First-principles data

Ga on C's site in 4H-SiC (P63mc) (4H polytype, hexagonal (h) C site, charge +2, 3 unpaired electrons, no free-carrier scattering, 1e20 defects/cm³) was studied in HSE06 (partly with r2SCAN force constants) + T-matrix and Boltzmann transport (remark: the same calculation in r2SCAN missed its lab check on dopants that give free carriers; the defect's scattering is probably a little low; leaves out scattering by the defect's spin or reorientation; from a small supercell, whose images affect the defect strongly), where its mean phonon-defect scattering rate from the force-constant change alone (2 THz) equals 0.29 ns⁻¹, its mean phonon-defect scattering rate from the force-constant change alone (3 THz) equals 1.5 ns⁻¹, its mean phonon-defect scattering rate from the force-constant change alone (4 THz) equals 5.6 ns⁻¹, its mean phonon-defect scattering rate from the force-constant change alone (6 THz) equals 160 ns⁻¹, its mean phonon-defect scattering rate from the force-constant change alone (8 THz) equals 140 ns⁻¹ and its mean phonon-defect scattering rate from the force-constant change alone (12 THz) equals 110 ns⁻¹.